According to r²SCAN + T-matrix and Boltzmann transport, interstitial lithium (Li_i) in zinc-blende boron phosphide (+1 charge state, 1 × 10²⁰ defects per cm³, excluding phonon scattering by free carriers) (remark: this method missed its lab check on dopants that give free carriers) has a mean phonon scattering rate at 1.5 THz due solely to defect-induced IFC changes of 0.0060 ns⁻¹, a mean phonon scattering rate at 2 THz due solely to defect-induced IFC changes of 0.019 ns⁻¹, a mean phonon scattering rate at 3 THz due solely to defect-induced IFC changes of 0.11 ns⁻¹, a mean phonon scattering rate at 4 THz due solely to defect-induced IFC changes of 0.37 ns⁻¹, a mean phonon scattering rate at 6 THz due solely to defect-induced IFC changes of 3.2 ns⁻¹ and a mean phonon scattering rate at 8 THz due solely to defect-induced IFC changes of 25 ns⁻¹.
At the PBEsol (partly with r²SCAN force constants) + T-matrix and Boltzmann transport level, substitutional sodium (Na_C) in C (carbon) (Fd-3m, #227) (defect charge +1, spin moment 2 μB, concentration 1·10²⁰ cm⁻³, neglecting scattering by free electrons and holes) (remark: the same calculation in r2SCAN missed its lab check on dopants that give free carriers; leaves out scattering by the defect's spin or reorientation; rough, as its spin state depends on the k-points; sensitive to a small gap between the defect's levels) shows a mean phonon scattering rate at 4 THz due solely to defect-induced IFC changes of 3.1 ns⁻¹, a mean phonon scattering rate at 6 THz due solely to defect-induced IFC changes of 160 ns⁻¹, a mean phonon scattering rate at 8 THz due solely to defect-induced IFC changes of 290 ns⁻¹, a mean phonon scattering rate at 12 THz due solely to defect-induced IFC changes of 62 ns⁻¹, a mean phonon scattering rate at 16 THz due solely to defect-induced IFC changes of 150 ns⁻¹ and a mean phonon scattering rate at 24 THz due solely to defect-induced IFC changes of 120 ns⁻¹.
At the PBEsol (partly with r²SCAN force constants) + T-matrix and Boltzmann transport level, interstitial hydrogen (H_i) in wurtzite beryllia (P63mc, #186) (+1 charge state, 1 × 10²⁰ defects per cm³, excluding phonon scattering by free carriers) (remark: the same calculation in r2SCAN missed its lab check on dopants that give free carriers; the defect's scattering is probably a little low; rough, as an atom is too loosely held to be harmonic) shows a mean phonon scattering rate at 3 THz due solely to defect-induced IFC changes of 59 ns⁻¹, a mean phonon scattering rate at 4 THz due solely to defect-induced IFC changes of 450 ns⁻¹, a mean phonon scattering rate at 6 THz due solely to defect-induced IFC changes of 140 ns⁻¹, a mean phonon scattering rate at 8 THz due solely to defect-induced IFC changes of 69 ns⁻¹, a mean phonon scattering rate at 12 THz due solely to defect-induced IFC changes of 83 ns⁻¹ and a mean phonon scattering rate at 16 THz due solely to defect-induced IFC changes of 130 ns⁻¹.
According to PBEsol (partly with r²SCAN force constants) + T-matrix and Boltzmann transport, interstitial sodium (Na_i) in Ge (germanium) (+1 charge state, 1 × 10²⁰ defects per cm³, excluding phonon scattering by free carriers) (remark: the same calculation in r2SCAN missed its lab check on dopants that give free carriers; the host's gap nearly or wholly closes in this functional) has a mean phonon scattering rate at 0.5 THz due solely to defect-induced IFC changes of 0.0082 ns⁻¹, a mean phonon scattering rate at 1 THz due solely to defect-induced IFC changes of 0.17 ns⁻¹, a mean phonon scattering rate at 1.5 THz due solely to defect-induced IFC changes of 1.9 ns⁻¹, a mean phonon scattering rate at 2 THz due solely to defect-induced IFC changes of 24 ns⁻¹, a mean phonon scattering rate at 3 THz due solely to defect-induced IFC changes of 72 ns⁻¹ and a mean phonon scattering rate at 4 THz due solely to defect-induced IFC changes of 19 ns⁻¹.
According to r²SCAN + T-matrix and Boltzmann transport, niobium substituting for gallium (Nb_Ga) in β-gallium(III) oxide (1×10²⁰ defects per cm³ on octahedral gallium sites, each of charge +2, ignoring scattering by free electrons and holes) (remark: this method missed its lab check on dopants that give free carriers; the defect's scattering is probably a little low; the longest shear waves are probably too slow) has a mean phonon scattering rate at 1 THz due solely to defect-induced IFC changes of 0.62 ns⁻¹.
At the PBEsol (partly with r²SCAN force constants) + T-matrix and Boltzmann transport level, cadmium substituting for carbon (Cd_C) in zinc-blende silicon carbide (defect charge +1, spin moment 3 μB, concentration 1·10²⁰ cm⁻³, neglecting scattering by free electrons and holes) (remark: the same calculation in r2SCAN missed its lab check on dopants that give free carriers; the defect's scattering is probably a little low; leaves out scattering by the defect's spin or reorientation; from a small supercell, whose images affect the defect strongly) shows a mean phonon scattering rate at 2 THz due solely to defect-induced IFC changes of 0.37 ns⁻¹, a mean phonon scattering rate at 3 THz due solely to defect-induced IFC changes of 4.6 ns⁻¹, a mean phonon scattering rate at 4 THz due solely to defect-induced IFC changes of 210 ns⁻¹, a mean phonon scattering rate at 6 THz due solely to defect-induced IFC changes of 55 ns⁻¹, a mean phonon scattering rate at 8 THz due solely to defect-induced IFC changes of 160 ns⁻¹ and a mean phonon scattering rate at 12 THz due solely to defect-induced IFC changes of 140 ns⁻¹.
According to PBEsol (partly with r²SCAN force constants) + T-matrix and Boltzmann transport, Er on In's site in ZnInGaO4 (R3m) (ordered model, neutral, 1e20 defects/cm³) (remark: the same calculation in r2SCAN missed its lab check; the real, disordered material conducts heat much less well) has a mean phonon scattering rate at 0.5 THz due solely to defect-induced IFC changes of 0.0016 ns⁻¹, a mean phonon scattering rate at 1 THz due solely to defect-induced IFC changes of 0.023 ns⁻¹, a mean phonon scattering rate at 1.5 THz due solely to defect-induced IFC changes of 0.11 ns⁻¹, a mean phonon scattering rate at 2 THz due solely to defect-induced IFC changes of 1.1 ns⁻¹, a mean phonon scattering rate at 3 THz due solely to defect-induced IFC changes of 8.2 ns⁻¹ and a mean phonon scattering rate at 4 THz due solely to defect-induced IFC changes of 14 ns⁻¹.
At the PBEsol (partly with r²SCAN force constants) + T-matrix and Boltzmann transport level, nickel substituting for tin (Ni_Sn) in tetragonal rutile stannic oxide (charge state 0, 1×10²⁰ defects per cm³) (remark: the same calculation in r2SCAN missed its lab check) shows a mean phonon scattering rate at 1.5 THz due solely to defect-induced IFC changes of 0.49 ns⁻¹, a mean phonon scattering rate at 2 THz due solely to defect-induced IFC changes of 1.7 ns⁻¹, a mean phonon scattering rate at 3 THz due solely to defect-induced IFC changes of 40 ns⁻¹, a mean phonon scattering rate at 4 THz due solely to defect-induced IFC changes of 62 ns⁻¹, a mean phonon scattering rate at 6 THz due solely to defect-induced IFC changes of 64 ns⁻¹ and a mean phonon scattering rate at 8 THz due solely to defect-induced IFC changes of 57 ns⁻¹.